crystal & system & method & remark & transition level above valence band of GaN (+1/0) [eV] & transition level below conduction band of GaN (+1/0) [eV] & transition level above valence band of amorphous Al2O3 (+1/0) [eV] & transition level below conduction band of amorphous Al2O3 (+1/0) [eV] & transition level above valence band of GaN (0/-1) [eV] & transition level below conduction band of GaN (0/-1) [eV] \\
\hline
N at the O site near the GaN(0001) interface with Al$_{2}$O$_{3}$ on top & 0.8 Å into the amorphous Al2O3 from interface 1, the Ga face, (0001), of GaN against Al2O3, at a site bonded to 2 Al + 1 Ga & HSE06 & one site in one model; this method missed its lab check & 1.01 & 2.20 & 1.52 & 3.92 & 1.30 & 1.91 \\